DFT results

formula, symmetry, theory, result
Ca4CdSe5, "R-3m, #166", r²SCAN+rVV10, theoretical energy band gap 2.54 eV
Ba2Pt2In3, C2/m, r2SCAN meta-GGA, EFG Vzz (Ba) -16.6 ×10²¹ V/m²; quadrupole asymmetry parameter for barium 0.50; abs(CQ) for Ba 94.5 MHz; frequency of the uppermost Ba NQR line 49.2 MHz
Pb3Po2Br2, C2/m, r²SCAN+rVV10 shifted to the HSE06 gap, RI (long-wavelength limit) 3.49; optical dielectric constant 12.2; n(589 nm) 4.90; long-wavelength refractive-index anisotropy 0.864; optical birefringence at 589 nm 2.069; threshold energy for direct absorption of 1 per micrometer 1.30 eV
Y3SbO3, "C2/m, #12", r2SCAN meta-GGA, heat of formation -3.13 eV atom⁻¹
C12H9Cl2N5OZn2, C2/c, r²SCAN+rVV10, heat of formation -0.24 eV atom⁻¹
La2Rh4ZnGa3, "P-4m2, #115", r2SCAN meta-GGA, "free-carrier plasma energy without interband screening 3.40 eV; minimum principal-axis bare plasma energy ħω_p,min 2.68 eV; lowest plasmon excitation energy 13.12 eV; fraction of incident sunlight absorbed by an opaque specimen 40 %; T_vis of a 10 nm film 21 %; hyperbolic bandwidth 0.00 eV"
RaEuFe2O5, "I4/mmm, #139", HSE06 hybrid DFT, largest sphere-integrated Eu moment magnitude 6.30 Bohr magnetons; largest sphere-integrated Fe moment magnitude 3.79 Bohr magnetons
Ac(CN2)F, Cmcm, r2SCAN meta-GGA, abs(CQ) for N 0.562 MHz; frequency of the uppermost N NQR line 0.530 MHz; EFG Vzz (F) -3.48 ×10²¹ V/m²; quadrupole asymmetry parameter for fluorine 0.54
Ca7Ge2NbN9, "P21/m, #11", r2SCAN meta-GGA, average volume per atom 14.6 Å3/atom
BaZnIn, "C2/m, #12", r2SCAN meta-GGA, elastic stiffness C11 46.5 GPa; elastic stiffness C12 17.0 GPa; elastic stiffness C13 9.9 GPa; elastic stiffness C22 61.9 GPa; elastic stiffness C23 20.2 GPa; elastic stiffness C33 44.3 GPa
Nb4CrRu3, "P4/mmm, #123", r2SCAN meta-GGA, average Nb Bader charge 0.95 e; average Cr Bader charge -0.28 e; average Ru Bader charge -1.17 e
Sc2PdCuIn4, "Amm2, #38", r2SCAN meta-GGA, average volume of scandium atoms by Bader partitioning 13.2 Å^3; average volume of palladium atoms by Bader partitioning 22.8 Å^3; average volume of copper atoms by Bader partitioning 18.1 Å^3; average volume of indium atoms by Bader partitioning 23.4 Å^3
monoclinic Ba2CoSi2O7, -, r²SCAN+U, site-averaged Co spin moment (incl. induced contributions) 3 Bohr magnetons
hcp Co, P63/mmc, r2SCAN meta-GGA, lightness (L*) 85; a* value -2; b* -4; chroma in the CIE L*a*b* colour space 4
YAu8Al4, "I4/mmm, #139", r2SCAN meta-GGA, shortest Au–Al distance 2.68 Å; shortest Y–Au distance 2.95 Å
Ca2MgMoN4, "Pmn21, #31", HSE06 hybrid DFT, theoretical minimum direct band gap 3.61 eV; theoretical SOC-corrected band gap 3.59 eV